Calculated properties

β-ZrNBr by r²SCAN+rVV10 -> density 5.48 g cm⁻³, energy relative to competing phases -190 meV per atom, cohesive energy of the solid 6.03 eV/atom
PtBaSe3 (P63/mmc, hexagonal) by DFT (r2SCAN) -> density 7.00 g cm⁻³, energy relative to competing phases 126 meV per atom, cohesive energy of the solid 4.16 eV/atom
Cd2Mg2LiP3 (P21/m, monoclinic) by DFT (PBEsol) -> density 3.63 g cm⁻³
CrLiC (F-43m, cubic) by DFT (PBE) -> density 4.24 g cm⁻³, energy relative to competing phases 290 meV per atom, cohesive energy of the solid 4.31 eV/atom, DOS at the Fermi level 0.43 per eV per atom
UPaO5 (Pmma, orthorhombic) by r²SCAN+rVV10 -> density 8.15 g cm⁻³, cohesive energy of the solid 7.54 eV/atom
WVNaCl6 (P312, trigonal) by r²SCAN+U+rVV10 -> density 3.59 g cm⁻³, energy relative to competing phases 35 meV per atom
Y2Au2Sn (P4/mbm) by DFT (r2SCAN) -> density 9.79 g cm⁻³, cohesive energy of the solid 4.59 eV/atom, DOS at the Fermi level 0.358 per eV per atom
HfCs2S3 (C2/m, monoclinic), treated as non-magnetic by DFT (r2SCAN) -> density 4.97 g cm⁻³, cohesive energy of the solid 4.37 eV/atom